Computed values

Interstitial Ca in amorphous SiO2 was studied in hybrid DFT (HSE06) (remark: this method missed its lab check; a learned potential made the glass; HSE06 spreads holes too much in silica), where its standard deviation of the site distribution of vertical levels for the +2 to +1 transition, referenced to the valence band top equals 0.12 eV, its standard deviation of the site distribution of vertical levels for the +1 to +2 transition, referenced to the valence band top equals 1.70 eV, its standard deviation of the site distribution of vertical levels for the +1 to 0 transition, referenced to the valence band top equals 0.65 eV and its standard deviation of the site distribution of vertical levels for the 0 to +1 transition, referenced to the valence band top equals 0.30 eV.